First-principles data

crystal  space group  functional  formation energy per atom [eV/atom]  experiment
tetragonal NbFe4Al5  #129  DFT (r2SCAN)  -0.24  -
SrLu2Al2O7  Cmcm  r²SCANh  -3.55  -
AgAuSe  Pbcm  r²SCAN+rVV10  -0.03  -
tetragonal cesium hydrogen sulfide  #87  r²SCANh  -0.95  CsSH (Pm-3m): formation enthalpy = -263.2 kJ/mol